Calculated properties

| Crystal | Space group | Case | Method | Specific surface energy [J/m²] |
|---|---|---|---|---|
| NdPd3Se4 | Pm-3n | (110) slab | DFT-r2SCAN | 0.66 |
| Ba3LaTl4 | P4/mmm | (110) slab | DFT-r2SCAN | 0.53 |